DFT results

GGA-PBEsol run on amorphous SiO2 with 4.1 OH per nm², band of the Si-O stretch of O bonded to Hf and Si (mixed with the bend of OH bonded to Si; motion of the slab's own bonds; the lower in wavenumber of 2 such; 2 modes per cell) at the reacting site after the step O-H* + O-Hf(NEtMe)3* → (O)2Hf(NEtMe)2* + HNEtMe (earlier: Hf(NEtMe)4 binds at O-H and loses NEtMe as HNEtMe), 1.5 nm² cell (remark: not checked against measurements; one small patch, and a learned potential made the glass; the product may have lower forms) finished: infrared intensity per cell for polarization perpendicular to the surface = 6.3 km/mol